{"formula": "clean MgO(100) surface", "case": "recoil ejection of Mg from the surface, single trajectory, 16.2 eV given to the Mg 0.04 Å lower than the top atom of the slab (5 Mg-O bonds to the surface), directed 25° off the outward normal along a random unobstructed azimuth, 1.41 nm² lateral cell, 0 K", "xc": "r2SCAN molecular dynamics", "rise of the Mg (at 49.93 fs) [Å]": 3.53, "rise of the Mg (at 64.07 fs) [Å]": 4.04, "rise of the Mg (at 80.22 fs) [Å]": 4.50, "rise of the Mg (at 102.54 fs) [Å]": 5.00}